NiCuAg5Zn (Pmmm, #47) by mBEEF (remark: doubtful: it includes the strain energy of another functional's geometry) → excess enthalpy over a mechanical mixture of P4/mmm NiCu6Zn and P4/mmm NiAg6Zn 32.51 meV atom⁻¹